Calculated properties

When cubic Na3AuTe2 (I4_132) (+2.4% uniaxial strain parallel to [111]) is calculated with MACE-MPA-0 (machine-learned potential), the E(ε) − E(0) is 1.504 meV/atom and the uniaxial stress (tension positive) is 0.626 GPa.
We ran PET-MAD-S 1.6 (machine-learned potential) on coesite (SiO2) (C2/c) (+0.8% biaxial strain in the (010) plane) and found that its E(ε) − E(0) is 1.049 meV/atom and its direction-averaged in-plane stress σip (positive for tension) is 1.832 GPa.
When tetragonal Cd5SeTe4 (I-4) (strained +4.5% in shear between [110] and [001]) is calculated with PET-MAD-S 1.6+D3(BJ) (machine-learned potential), the E(ε) − E(0) is 4.073 meV/atom and the τ is 0.867 GPa.
We ran PET-OMat-S (machine-learned potential) on Zr2CoNiSi2 (C2/m) (+1.5% uniaxial strain along [100], other dimensions held) and found that its E(ε) − E(0) is 2.953 meV/atom and its uniaxial stress (tension positive) is 4.163 GPa.
When BaMgF4 (Cmcm) (+3% uniaxial strain along [010]) is calculated with DFT (r2SCAN), the E(ε) − E(0) is 2.210 meV/atom and the uniaxial stress (tension positive) is 2.148 GPa.
When monoclinic Ti2V2C3 (C2/m) (-2.25% (001) biaxial strain, out-of-plane dimension fixed) is calculated with GFN1-xTB (tight binding), the E(ε) − E(0) is 15.00 meV/atom and the direction-averaged in-plane stress σip (positive for tension) is -12.29 GPa.
When tetragonal FeNi9Cu2 (P4/mmm) (ε = +2.4% along [001], all other strain components zero) is calculated with PET-OMat-S (machine-learned potential), the E(ε) − E(0) is 4.801 meV/atom and the uniaxial stress (tension positive) is 5.713 GPa.
We ran DFT (LDA) on SnGe (Amm2) (-1.5% uniaxial strain along [100]) (remark: doubtful) and found that its E(ε) − E(0) is 1.639 meV/atom.
When B20 cobalt monogermanide (P2_13) (ε_biax = -2.4% in the (001) plane) is calculated with PET-OMat-S (machine-learned potential), the E(ε) − E(0) is 10.70 meV/atom and the direction-averaged in-plane stress σip (positive for tension) is -5.932 GPa.
When orthorhombic Cu2CdSiSe2Te2 (Fmm2) (-2.25% (100) biaxial strain, out-of-plane dimension fixed) is calculated with DFT-PBEsol, the E(ε) − E(0) is 12.75 meV/atom and the direction-averaged in-plane stress σip (positive for tension) is -3.575 GPa.
When trigonal MoCr3Al2C2 (P3m1) (ε_biax = -0.5% in the (10-10) plane) is calculated with PET-OMat-S (machine-learned potential), the E(ε) − E(0) is 0.686 meV/atom and the direction-averaged in-plane stress σip (positive for tension) is -1.893 GPa.
When 3C-metallic silver (ε_biax = -0.75% in the (111) plane) is calculated with DFT (LDA) (remark: doubtful: the k-mesh, or the interpolation on it, may be too coarse), the E(ε) − E(0) is 1.392 meV/atom and the direction-averaged in-plane stress σip (positive for tension) is -1.893 GPa.